Compound  System  Theory  net charge of the adsorbed species by Bader analysis [e]  ΔWF on adsorption [eV]  Maximum harmonic vibrational wavenumber of the adsorbate [1/cm]
atomic O adsorbed on Rh(111) precovered with 6.0 O per nm²  1.01 nm² cell  rev-vdW-DF2  -0.69  0.10  510